Computed values

Within r2SCAN+U shifted to the HSE06 gap, CrCoY$_{2}$O$_{6}$ in #14 is found to have an onset of direct absorption at 1 per μm of 3.53 eV, a calculated onset above band gap of 0.27 eV, an onset of direct absorption at 10 per μm of 3.73 eV, a direct absorption at 589 nm of 0.00 per μm and an efficiency of an ideal solar cell 0.5 μm thick by direct absorption of 1.2 %.
Within r2SCAN shifted to the HSE06 gap, NaCu$_{4}$O$_{9}$P$_{2}$Cl in #14 is found to have an onset of direct absorption at 1 per μm of 3.56 eV, a calculated onset above band gap of 0.13 eV, an onset of direct absorption at 10 per μm of 3.76 eV, a direct absorption at 589 nm of 0.00 per μm and an efficiency of an ideal solar cell 0.5 μm thick by direct absorption of 1.2 %.
Within r2SCAN shifted to the HSE06 gap, V$_{4}$CaNa$_{2}$O$_{12}$ in #125 is found to have an onset of direct absorption at 1 per μm of 4.54 eV, a calculated onset above band gap of 0.10 eV, an onset of direct absorption at 10 per μm of 4.74 eV, a direct absorption at 589 nm of 0.00 per μm and an efficiency of an ideal solar cell 0.5 μm thick by direct absorption of 0.0 %.
ScLiSiO$_{4}$ in #62 was studied in r2SCAN shifted to the HSE06 gap, where its onset of direct absorption at 1 per μm equals 6.74 eV, its calculated onset above band gap equals 0.09 eV, its onset of direct absorption at 10 per μm equals 7.28 eV, its direct absorption at 589 nm equals 0.00 per μm and its efficiency of an ideal solar cell 0.5 μm thick by direct absorption equals 0.0 %.
CH$_{6}$BeCl$_{3}$P in #7 was studied in r2SCAN+rVV10 shifted to the HSE06 gap, where its onset of direct absorption at 1 per μm equals 6.87 eV, its calculated onset above band gap equals 0.16 eV, its onset of direct absorption at 10 per μm equals 7.15 eV, its direct absorption at 589 nm equals 0.00 per μm and its efficiency of an ideal solar cell 0.5 μm thick by direct absorption equals 0.0 %.
YNa$_{3}$I$_{6}$ in #5 was studied in r2SCAN+rVV10 shifted to the HSE06 gap, where its onset of direct absorption at 1 per μm equals 4.45 eV, its calculated onset above band gap equals 0.21 eV, its onset of direct absorption at 10 per μm equals 4.58 eV, its direct absorption at 589 nm equals 0.00 per μm and its efficiency of an ideal solar cell 0.5 μm thick by direct absorption equals 0.0 %.
Within r2SCAN shifted to the HSE06 gap, barium germanate (BaGeO$_{3}$) in #2 is found to have an onset of direct absorption at 1 per μm of 5.48 eV, a calculated onset above band gap of 0.30 eV, an onset of direct absorption at 10 per μm of 6.37 eV, a direct absorption at 589 nm of 0.00 per μm and an efficiency of an ideal solar cell 0.5 μm thick by direct absorption of 0.0 %.
double perovskite La$_{2}$LiSbO$_{6}$ was studied in r2SCAN shifted to the HSE06 gap, where its onset of direct absorption at 1 per μm equals 6.30 eV, its calculated onset above band gap equals 0.29 eV, its onset of direct absorption at 10 per μm equals 6.42 eV, its direct absorption at 589 nm equals 0.00 per μm and its efficiency of an ideal solar cell 0.5 μm thick by direct absorption equals 0.0 %.
Within r2SCAN shifted to the HSE06 gap, NaI$_{3}$O$_{8}$ in #81 is found to have an onset of direct absorption at 1 per μm of 4.72 eV, a calculated onset above band gap of 0.07 eV, an onset of direct absorption at 10 per μm of 4.78 eV, a direct absorption at 589 nm of 0.00 per μm and an efficiency of an ideal solar cell 0.5 μm thick by direct absorption of 0.0 %.
C$_{13}$H$_{9}$BrF$_{5}$N in #7 was studied in r2SCAN+rVV10 shifted to the HSE06 gap, where its onset of direct absorption at 1 per μm equals 4.98 eV, its calculated onset above band gap equals 0.11 eV, its onset of direct absorption at 10 per μm equals 5.31 eV, its direct absorption at 589 nm equals 0.00 per μm and its efficiency of an ideal solar cell 0.5 μm thick by direct absorption equals 0.0 %.
Ni$_{2}$BiSbO$_{6}$ in #146 was studied in r2SCAN+U shifted to the HSE06 gap, where its onset of direct absorption at 1 per μm equals 3.75 eV, its calculated onset above band gap equals 0.14 eV, its onset of direct absorption at 10 per μm equals 3.97 eV, its direct absorption at 589 nm equals 0.00 per μm and its efficiency of an ideal solar cell 0.5 μm thick by direct absorption equals 0.4 %.
HfLaSbO$_{6}$ in #149 was studied in r2SCAN shifted to the HSE06 gap, where its onset of direct absorption at 1 per μm equals 5.56 eV, its calculated onset above band gap equals 0.36 eV, its onset of direct absorption at 10 per μm equals 6.09 eV, its direct absorption at 589 nm equals 0.00 per μm and its efficiency of an ideal solar cell 0.5 μm thick by direct absorption equals 0.0 %.